Simulation summary

At the r2SCAN with a full core hole level, an O atom (neighbours Ga at 1.85 Å (which has 4 O), Ga at 1.86 Å (4 O), Zn at 2.00 Å (4 O); 3.36 Å from the defect) at an O vacancy (charge +2; the missing O was bonded to 2 Ga and 1 Zn; nearest metals Zn at 2.1 Å, Ga at 2.3 Å, Ga at 2.9 Å, Ga at 3.0 Å and Zn at 3.7 Å) in amorphous indium gallium zinc oxide with an atomic ratio of In:Ga:Zn = 1:2:1 (1 eV broadening, energy scale calibrated to ZnO's measured peak) (remark: not checked against measurements; a learned potential made the glass) shows an O K-edge absorption cross section at the 1st of 3 peaks of 1.12 Mb, an O K-edge absorption cross section at the 2nd of 3 peaks of 0.93 Mb and an absolute height of the 3rd of 3 oxygen K-edge absorption peaks of 0.36 Mb.

At the r2SCAN with a full core hole level, an O atom (neighbours Ga at 1.84 Å (which has 4 O), Zn at 1.96 Å (4 O), In at 2.04 Å (4 O); 2.72 Å from the defect) at an O vacancy (charge +2; the missing O was bonded to 2 In and 1 Zn; nearest metals In at 2.3 Å, In at 2.6 Å, Zn at 2.8 Å, Ga at 2.9 Å and Ga at 3.4 Å) in amorphous In-Ga-Zn oxide (In:Ga:Zn = 3:2:1) (1 eV broadening, energy scale calibrated to ZnO's measured peak) (remark: not checked against measurements; a learned potential made the glass) shows an O K-edge absorption cross section at the 1st of 3 peaks of 1.08 Mb, an O K-edge absorption cross section at the 2nd of 3 peaks of 0.93 Mb and an absolute height of the 3rd of 3 oxygen K-edge absorption peaks of 0.48 Mb.

At the r2SCAN with half a core hole level, an O atom (of a hydroxyl; neighbours In at 2.21 Å (which has 5 O), In at 2.25 Å (6 O), In at 2.45 Å (6 O); H at 0.975 Å; 0.98 Å from the defect) at interstitial H (charge +1; as a hydroxyl; nearest metals In at 2.6 Å, In at 2.6 Å, In at 2.6 Å, In at 2.7 Å and Zn at 2.8 Å) in amorphous In-Zn oxide (In:Zn = 2:1) (1 eV broadening, energy scale calibrated to ZnO's measured peak) (remark: not checked against measurements; a learned potential made the glass; includes a lasting rearrangement of the glass) shows an O K-edge absorption cross section at the 1st of 3 peaks of 1.15 Mb, an O K-edge absorption cross section at the 2nd of 3 peaks of 1.05 Mb and an absolute height of the 3rd of 3 oxygen K-edge absorption peaks of 0.52 Mb.

At the r2SCAN with a full core hole level, an O atom (neighbours Ga at 1.85 Å (which has 4 O), In at 2.10 Å (4 O), In at 2.49 Å (6 O)) in amorphous indium gallium zinc oxide with an atomic ratio of In:Ga:Zn = 4:1:1 (defect-free, quenched sample 7, 1 eV broadening, energy scale calibrated to ZnO's measured peak) (remark: not checked against measurements; a learned potential made the glass) shows an O K-edge absorption cross section at the 1st of 4 peaks of 1.13 Mb, an O K-edge absorption cross section at the 2nd of 4 peaks of 0.62 Mb, an absolute height of the 3rd of 4 oxygen K-edge absorption peaks of 0.48 Mb and an O K-edge XAS peak cross-section (peak 4 of 4) of 0.36 Mb.

At the LAK with a full core hole on r2SCAN geometries level, an O atom (neighbours Ga at 1.84 Å (which has 4 O), In at 2.16 Å (6 O), In at 2.18 Å (6 O), In at 2.52 Å (6 O)) in amorphous InGaO_x (In/Ga = 3/1) (defect-free, quenched sample 5, 1 eV broadening, energy scale calibrated to ZnO's measured peak) (remark: not checked against measurements; a learned potential made the glass) shows an O K-edge absorption cross section at the 1st of 3 peaks of 1.16 Mb, an O K-edge absorption cross section at the 2nd of 3 peaks of 0.81 Mb and an absolute height of the 3rd of 3 oxygen K-edge absorption peaks of 0.44 Mb.

According to LAK with a full core hole on r2SCAN geometries, an O atom (neighbours Ga at 1.90 Å (which has 4 O), Ga at 1.91 Å (5 O), In at 2.18 Å (5 O)) in amorphous indium gallium zinc oxide with an atomic ratio of In:Ga:Zn = 1:4:1 (defect-free, quenched sample 5, 1 eV broadening, energy scale calibrated to ZnO's measured peak) (remark: not checked against measurements; a learned potential made the glass) has an O K-edge absorption cross section at the 1st of 3 peaks of 1.30 Mb, an O K-edge absorption cross section at the 2nd of 3 peaks of 0.56 Mb and an absolute height of the 3rd of 3 oxygen K-edge absorption peaks of 0.37 Mb.

According to r2SCAN with half a core hole, an O atom (neighbours Ga at 1.95 Å (which has 4 O), In at 2.15 Å (5 O), In at 2.16 Å (5 O), In at 2.62 Å (6 O)) in amorphous InGaZnO4 of low density (4.75 g/cm³) (defect-free, quenched sample 5, 1 eV broadening, energy scale calibrated to ZnO's measured peak) (remark: not checked against measurements; a learned potential made the glass) has an O K-edge absorption cross section at the 1st of 2 peaks of 1.39 Mb and an O K-edge absorption cross section at the 2nd of 2 peaks of 0.68 Mb.

At the LAK with a full core hole on r2SCAN geometries level, an O atom (neighbours Ga at 1.83 Å (which has 4 O), Zn at 2.04 Å (4 O), Zn at 2.08 Å (4 O), Zn at 2.23 Å (5 O); 3.88 Å from the defect) at an O vacancy (charge +2; the missing O was bonded to 4 Zn; nearest metals Zn at 1.6 Å, Zn at 1.9 Å, Zn at 2.2 Å, Zn at 2.5 Å and Zn at 3.1 Å) in amorphous Ga-Zn oxide (Ga:Zn = 1:5) (1 eV broadening, energy scale calibrated to ZnO's measured peak) (remark: not checked against measurements; a learned potential made the glass; includes a lasting rearrangement of the glass) shows an O K-edge absorption cross section at the 1st of 3 peaks of 1.14 Mb, an O K-edge absorption cross section at the 2nd of 3 peaks of 0.61 Mb and an absolute height of the 3rd of 3 oxygen K-edge absorption peaks of 0.52 Mb.

At the r2SCAN with half a core hole level, the mean spectrum of 8 random O atoms in amorphous indium gallium zinc oxide with an atomic ratio of In:Ga:Zn = 2:1:3 (defect-free, quenched sample 2, 1 eV broadening, energy scale calibrated to ZnO's measured peak) (remark: not checked against measurements; a learned potential made the glass) shows an O K-edge absorption cross section at the 1st of 2 peaks of 1.00 Mb and an O K-edge absorption cross section at the 2nd of 2 peaks of 0.99 Mb.

At the r2SCAN with a full core hole level, an O atom (neighbours Ga at 1.90 Å (which has 6 O), Ga at 1.92 Å (5 O), Zn at 2.09 Å (4 O), Ga at 2.13 Å (6 O)) in amorphous GaZnO_x (Ga/Zn = 5/1) (defect-free, quenched sample 7, 1 eV broadening, energy scale calibrated to ZnO's measured peak) (remark: not checked against measurements; a learned potential made the glass) shows an O K-edge absorption cross section at the 1st of 2 peaks of 1.39 Mb and an O K-edge absorption cross section at the 2nd of 2 peaks of 0.83 Mb.

At the r2SCAN with a full core hole level, an O atom (neighbours Zn at 1.89 Å (which has 4 O), Zn at 1.89 Å (4 O), In at 2.06 Å (5 O)) in amorphous indium gallium zinc oxide with an atomic ratio of In:Ga:Zn = 2:1:1 (defect-free, quenched sample 7, 1 eV broadening, energy scale calibrated to ZnO's measured peak) (remark: not checked against measurements; a learned potential made the glass) shows an O K-edge absorption cross section at the 1st of 2 peaks of 0.92 Mb and an O K-edge absorption cross section at the 2nd of 2 peaks of 0.75 Mb.

According to LAK with a full core hole on r2SCAN geometries, an O atom (of a hydroxyl; neighbours Zn at 1.93 Å (which has 4 O), Zn at 1.97 Å (4 O); H at 0.982 Å; 0.98 Å from the defect) at interstitial H (charge +1; as a hydroxyl; nearest metals Zn at 2.4 Å, Zn at 2.6 Å, Zn at 2.6 Å, Zn at 2.8 Å and Zn at 2.9 Å) in amorphous In-Zn oxide (In:Zn = 1:5) (1 eV broadening, energy scale calibrated to ZnO's measured peak) (remark: not checked against measurements; a learned potential made the glass; includes a lasting rearrangement of the glass) has a peak photoabsorption cross section in the single-peaked O K-edge spectrum of 1.21 Mb.

According to r2SCAN with half a core hole, an O atom (of a hydroxyl; neighbours Zn at 1.98 Å (which has 4 O), In at 2.17 Å (5 O), In at 2.58 Å (5 O); H at 0.982 Å; 0.98 Å from the defect) at interstitial H (charge +1; as a hydroxyl; nearest metals Zn at 2.5 Å, In at 2.6 Å, In at 2.9 Å, In at 3.1 Å and Ga at 3.2 Å) in amorphous In-Ga-Zn oxide (In:Ga:Zn = 4:2:3) (1 eV broadening, energy scale calibrated to ZnO's measured peak) (remark: not checked against measurements; a learned potential made the glass) has a peak photoabsorption cross section in the single-peaked O K-edge spectrum of 1.59 Mb.

At the LAK with a full core hole on r2SCAN geometries level, an O atom (neighbours Ga at 1.79 Å (which has 4 O), Ga at 1.89 Å (5 O), Ga at 2.00 Å (6 O)) in amorphous InGaO_x (In/Ga = 1/2) (defect-free, quenched sample 2, 1 eV broadening, energy scale calibrated to ZnO's measured peak) (remark: not checked against measurements; a learned potential made the glass) shows an O K-edge absorption cross section at the 1st of 3 peaks of 1.40 Mb, an O K-edge absorption cross section at the 2nd of 3 peaks of 0.86 Mb and an absolute height of the 3rd of 3 oxygen K-edge absorption peaks of 0.65 Mb.

At the r2SCAN with half a core hole level, an O atom (neighbours Zn at 1.94 Å (which has 4 O), Zn at 1.95 Å (5 O), Zn at 1.96 Å (4 O), Zn at 2.04 Å (4 O)) in amorphous In-Zn oxide (In:Zn = 1:3) (defect-free, quenched sample 7, 1 eV broadening, energy scale calibrated to ZnO's measured peak) (remark: not checked against measurements; a learned potential made the glass) shows an O K-edge absorption cross section at the 1st of 4 peaks of 0.82 Mb, an O K-edge absorption cross section at the 2nd of 4 peaks of 1.09 Mb, an absolute height of the 3rd of 4 oxygen K-edge absorption peaks of 0.82 Mb and an O K-edge XAS peak cross-section (peak 4 of 4) of 0.47 Mb.

According to r2SCAN with half a core hole, an O atom (neighbours Ga at 1.82 Å (which has 4 O), Zn at 1.93 Å (4 O), Zn at 1.93 Å (5 O)) in amorphous indium gallium zinc oxide with an atomic ratio of In:Ga:Zn = 1:3:6 (defect-free, quenched sample 6, 1 eV broadening, energy scale calibrated to ZnO's measured peak) (remark: not checked against measurements; a learned potential made the glass) has an O K-edge absorption cross section at the 1st of 4 peaks of 1.16 Mb, an O K-edge absorption cross section at the 2nd of 4 peaks of 0.72 Mb, an absolute height of the 3rd of 4 oxygen K-edge absorption peaks of 0.59 Mb and an O K-edge XAS peak cross-section (peak 4 of 4) of 0.47 Mb.

According to r2SCAN with half a core hole, an O atom (neighbours Ga at 1.89 Å (which has 3 O), Ga at 1.89 Å (4 O), Zn at 1.95 Å (4 O); 3.06 Å from the defect) at an O vacancy (charge 0; the missing O was bonded to 3 Ga; nearest metals Ga at 1.3 Å, Ga at 1.8 Å, Ga at 2.9 Å, Zn at 3.4 Å and Ga at 3.5 Å) in amorphous GaZnO_x (Ga/Zn = 2/1) (1 eV broadening, energy scale calibrated to ZnO's measured peak) (remark: not checked against measurements; a learned potential made the glass; includes a lasting rearrangement of the glass) has an O K-edge absorption cross section at the 1st of 4 peaks of 0.98 Mb, an O K-edge absorption cross section at the 2nd of 4 peaks of 1.53 Mb, an absolute height of the 3rd of 4 oxygen K-edge absorption peaks of 0.52 Mb and an O K-edge XAS peak cross-section (peak 4 of 4) of 0.47 Mb.

According to LAK with a full core hole on r2SCAN geometries, an O atom (neighbours Zn at 1.95 Å (which has 5 O), Zn at 2.04 Å (5 O), In at 2.18 Å (5 O), In at 2.24 Å (6 O)) in amorphous InZnO_x (In/Zn = 5/1) (defect-free, quenched sample 5, rearranged to a lower form, 1 eV broadening, energy scale calibrated to ZnO's measured peak) (remark: not checked against measurements; a learned potential made the glass) has an O K-edge absorption cross section at the 1st of 3 peaks of 1.31 Mb, an O K-edge absorption cross section at the 2nd of 3 peaks of 0.85 Mb and an absolute height of the 3rd of 3 oxygen K-edge absorption peaks of 0.34 Mb.

According to r2SCAN with half a core hole, an O atom (of a hydroxyl; neighbours In at 2.19 Å (which has 6 O), In at 2.23 Å (6 O), In at 2.40 Å (5 O); H at 0.980 Å; 0.98 Å from the defect) at interstitial H (charge +1; as a hydroxyl; nearest metals In at 2.6 Å, In at 2.6 Å, In at 2.9 Å, In at 3.2 Å and Ga at 3.4 Å) in amorphous InGaO_x (In/Ga = 2/1) (1 eV broadening, energy scale calibrated to ZnO's measured peak) (remark: not checked against measurements; a learned potential made the glass) has an O K-edge absorption cross section at the 1st of 3 peaks of 0.77 Mb, an O K-edge absorption cross section at the 2nd of 3 peaks of 1.47 Mb and an absolute height of the 3rd of 3 oxygen K-edge absorption peaks of 0.42 Mb.

At the r2SCAN with a full core hole level, an O atom (neighbours Ga at 1.84 Å (which has 4 O), Ga at 1.88 Å (4 O), In at 2.14 Å (6 O)) in amorphous indium gallium zinc oxide with an atomic ratio of In:Ga:Zn = 2:2:1 (defect-free, quenched sample 8, 1 eV broadening, energy scale calibrated to ZnO's measured peak) (remark: not checked against measurements; a learned potential made the glass) shows a peak photoabsorption cross section in the single-peaked O K-edge spectrum of 1.00 Mb.

At the LAK with a full core hole on r2SCAN geometries level, an O atom (neighbours Zn at 1.82 Å (which has 3 O), Zn at 1.93 Å (4 O), Zn at 1.95 Å (5 O); 3.61 Å from the defect) at an O vacancy (charge +2; the missing O was bonded to 2 Ga and 2 Zn; nearest metals Zn at 2.1 Å, Ga at 2.5 Å, Ga at 2.6 Å, Ga at 2.6 Å and Zn at 2.7 Å) in amorphous GaZnO_x (Ga/Zn = 1/2) (1 eV broadening, energy scale calibrated to ZnO's measured peak) (remark: not checked against measurements; a learned potential made the glass) shows an O K-edge absorption cross section at the 1st of 3 peaks of 0.88 Mb, an O K-edge absorption cross section at the 2nd of 3 peaks of 0.70 Mb and an absolute height of the 3rd of 3 oxygen K-edge absorption peaks of 0.45 Mb.

According to r2SCAN with a full core hole, an O atom (of a hydroxyl; neighbours Zn at 2.05 Å (which has 4 O), Ga at 2.08 Å (5 O), Zn at 2.15 Å (4 O); H at 0.978 Å; 0.98 Å from the defect) at interstitial H (charge +1; as a hydroxyl; nearest metals Zn at 2.4 Å, Ga at 2.4 Å, Zn at 2.4 Å, Ga at 2.6 Å and Zn at 3.0 Å) in amorphous GaZnO_x (Ga/Zn = 1/1) (1 eV broadening, energy scale calibrated to ZnO's measured peak) (remark: not checked against measurements; a learned potential made the glass) has a peak photoabsorption cross section in the single-peaked O K-edge spectrum of 1.39 Mb.

According to LAK with a full core hole on r2SCAN geometries, an O atom (neighbours In at 2.15 Å (which has 5 O), In at 2.15 Å (5 O), In at 2.16 Å (5 O), In at 2.26 Å (6 O)) in amorphous In-Ga-Zn oxide (In:Ga:Zn = 10:1:1) (defect-free, quenched sample 5, 1 eV broadening, energy scale calibrated to ZnO's measured peak) (remark: not checked against measurements; a learned potential made the glass) has an O K-edge absorption cross section at the 1st of 2 peaks of 1.14 Mb and an O K-edge absorption cross section at the 2nd of 2 peaks of 0.66 Mb.

At the r2SCAN with half a core hole level, an O atom (of a hydroxyl; neighbours Zn at 1.90 Å (which has 4 O), Zn at 2.03 Å (4 O), In at 2.35 Å (5 O); H at 1.002 Å; 1.0 Å from the defect) at interstitial H (charge +1; as a hydroxyl; nearest metals Zn at 2.5 Å, Zn at 2.5 Å, In at 2.7 Å, In at 3.0 Å and In at 3.0 Å) in amorphous In-Zn oxide (In:Zn = 1:1) (1 eV broadening, energy scale calibrated to ZnO's measured peak) (remark: not checked against measurements; a learned potential made the glass) shows an O K-edge absorption cross section at the 1st of 3 peaks of 0.71 Mb, an O K-edge absorption cross section at the 2nd of 3 peaks of 1.21 Mb and an absolute height of the 3rd of 3 oxygen K-edge absorption peaks of 1.58 Mb.

At the r2SCAN with a full core hole level, an O atom (neighbours Ga at 1.86 Å (which has 4 O), In at 2.13 Å (4 O), In at 2.19 Å (5 O); 1.49 Å from the defect) at an O vacancy (charge +2; the missing O was bonded to 2 In and 1 Ga; nearest metals Ga at 1.8 Å, In at 2.4 Å, In at 2.6 Å, Zn at 3.2 Å and In at 3.5 Å) in amorphous indium gallium zinc oxide with an atomic ratio of In:Ga:Zn = 5:1:6 (1 eV broadening, energy scale calibrated to ZnO's measured peak) (remark: not checked against measurements; a learned potential made the glass) shows an O K-edge absorption cross section at the 1st of 3 peaks of 1.19 Mb, an O K-edge absorption cross section at the 2nd of 3 peaks of 0.62 Mb and an absolute height of the 3rd of 3 oxygen K-edge absorption peaks of 0.44 Mb.

At the r2SCAN with half a core hole level, an O atom (neighbours Ga at 1.84 Å (which has 4 O), Ga at 1.87 Å (5 O), In at 2.39 Å (6 O)) in amorphous InGaO_x (In/Ga = 1/5) (defect-free, quenched sample 2, 1 eV broadening, energy scale calibrated to ZnO's measured peak) (remark: not checked against measurements; a learned potential made the glass) shows an O K-edge absorption cross section at the 1st of 2 peaks of 1.03 Mb and an O K-edge absorption cross section at the 2nd of 2 peaks of 1.28 Mb.

According to LAK with a full core hole on r2SCAN geometries, an O atom (neighbours Zn at 1.97 Å (which has 4 O), Zn at 2.10 Å (5 O), In at 2.10 Å (6 O), In at 2.15 Å (5 O)) in amorphous In-Ga-Zn oxide (In:Ga:Zn = 5:1:3) (defect-free, quenched sample 6, 1 eV broadening, energy scale calibrated to ZnO's measured peak) (remark: not checked against measurements; a learned potential made the glass) has an O K-edge absorption cross section at the 1st of 3 peaks of 0.98 Mb, an O K-edge absorption cross section at the 2nd of 3 peaks of 0.66 Mb and an absolute height of the 3rd of 3 oxygen K-edge absorption peaks of 0.75 Mb.

According to LAK with a full core hole on r2SCAN geometries, an O atom (neighbours Ga at 1.82 Å (which has 4 O), Zn at 1.90 Å (3 O), Zn at 1.95 Å (4 O); 3.13 Å from the defect) at an O vacancy (charge 0; the missing O was bonded to 3 Zn; nearest metals Zn at 1.6 Å, Zn at 1.7 Å, Zn at 2.1 Å, Zn at 3.0 Å and Zn at 3.0 Å) in amorphous indium gallium zinc oxide with an atomic ratio of In:Ga:Zn = 1:1:4 (1 eV broadening, energy scale calibrated to ZnO's measured peak) (remark: not checked against measurements; a learned potential made the glass) has an O K-edge absorption cross section at the 1st of 3 peaks of 0.94 Mb, an O K-edge absorption cross section at the 2nd of 3 peaks of 0.56 Mb and an absolute height of the 3rd of 3 oxygen K-edge absorption peaks of 0.54 Mb.

According to LAK with a full core hole on r2SCAN geometries, an O atom (neighbours Ga at 1.87 Å (which has 4 O), Zn at 1.90 Å (3 O), Zn at 2.00 Å (4 O), Zn at 2.38 Å (4 O)) in amorphous indium gallium zinc oxide with an atomic ratio of In:Ga:Zn = 1:1:2 (defect-free, quenched sample 5, 1 eV broadening, energy scale calibrated to ZnO's measured peak) (remark: not checked against measurements; a learned potential made the glass) has an O K-edge absorption cross section at the 1st of 2 peaks of 1.38 Mb and an O K-edge absorption cross section at the 2nd of 2 peaks of 0.42 Mb.

At the r2SCAN with half a core hole level, an O atom (of a hydroxyl; neighbours Zn at 2.03 Å (which has 5 O), Zn at 2.20 Å (4 O), In at 2.28 Å (5 O); H at 0.968 Å; 0.97 Å from the defect) at interstitial H (charge +1; as a hydroxyl; nearest metals Zn at 2.5 Å, Zn at 2.6 Å, In at 2.8 Å, In at 2.8 Å and In at 3.2 Å) in amorphous In-Ga-Zn oxide (In:Ga:Zn = 2:1:2) (1 eV broadening, energy scale calibrated to ZnO's measured peak) (remark: not checked against measurements; a learned potential made the glass; includes a lasting rearrangement of the glass) shows an O K-edge absorption cross section at the 1st of 3 peaks of 1.01 Mb, an O K-edge absorption cross section at the 2nd of 3 peaks of 1.09 Mb and an absolute height of the 3rd of 3 oxygen K-edge absorption peaks of 0.56 Mb.